{"formula": "SnO", "sg": "Pmn21", "xc": "rev-vdW-DF2", "structural energy difference relative to the Cmc21 form [meV atom⁻¹]": -39.37}
{"formula": "Ge2N2O", "sg": "C2/m", "xc": "r2SCAN meta-GGA", "remark": "doubtful: it includes the strain energy of another functional's geometry", "structural energy difference relative to the Cmc21 form [meV atom⁻¹]": 85.49}
{"formula": "BiPd", "sg": "Pm-3m", "xc": "revPBE", "remark": "doubtful: it includes the strain energy of another functional's geometry", "structural energy difference relative to the Cmc21 form [meV atom⁻¹]": 54.61}
{"formula": "Na2NiO2", "sg": "Immm", "xc": "r2SCAN meta-GGA", "remark": "doubtful: it includes the strain energy of another functional's geometry", "structural energy difference relative to the Cmc21 form [meV atom⁻¹]": 6.31}